At the RPBE//r²SCAN+rVV10 level, the removal of one surface atom as NbH(g) on initially bare NbN(100), after adsorbing 15.5 H per nm² (0.78 nm² cell) (remark: not checked against measurements; a rebuilt layer, which a real surface needn't reach; an upper bound) shows a removal energy (at the easiest site found, with any ligands taken from the surface) of 7.39 eV.
At the r²SCAN+rVV10 level, the removal of one surface atom as GeCl(g) on germanium (110), monolayer hydrogen-terminated (one H per top Ge atom), after 4.4 H per nm² are replaced by chlorine (1.36 nm² cell) (remark: not checked against measurements; an upper bound) shows a removal energy (at the easiest site found, with any ligands taken from the surface) of 4.50 eV.
According to RPBE//r²SCAN+rVV10, the removal of one surface atom as H2O(g) on SrO-terminated tetragonal SrTiO3(001), hydroxylated and reconstructed, with bridging OH (two Sr each) and lattice OH, plus 5.0 adsorbed HCl per nm² (1.21 nm² cell) (remark: not checked against measurements; a rebuilt layer, which a real surface needn't reach; an upper bound) has a removal energy (at the easiest site found, with any ligands taken from the surface) of 0.49 eV.
At the rev-vdW-DF2//r²SCAN+rVV10 level, the removal of one surface atom as CO2(g) on H-terminated 4H-SiC(000-1) (one H per top C atom) after adsorption of 6.1 O per nm² (0.98 nm² cell) (remark: not checked against measurements; a rebuilt layer, which a real surface needn't reach; an upper bound; on the hexagonally stacked one of this polytype's two terraces; this coverage is unstable against its neighbours, or a lower structure was missed) shows a removal energy (at the easiest site found, with any ligands taken from the surface) of -0.29 eV.
According to HSE06//r²SCAN+rVV10, the removal of one surface atom as WO2Cl2(g) on initially bare monoclinic WO3(001), after adsorbing 3.7 HCl per nm² (1.08 nm² cell) (remark: not checked against measurements; an upper bound) has a removal energy (at the easiest site found, with any ligands taken from the surface) of 2.51 eV.
At the RPBE//r²SCAN+rVV10 level, the removal of one surface atom as SiCl2(g) on Cl/Si(111), coverage 11.7 Cl nm⁻², adsorbed on the clean 2×2 adatom/rest-atom reconstruction (1.53 nm² cell) (remark: not checked against measurements; a rebuilt layer, which a real surface needn't reach; an upper bound) shows a removal energy (at the easiest site found, with any ligands taken from the surface) of -0.34 eV.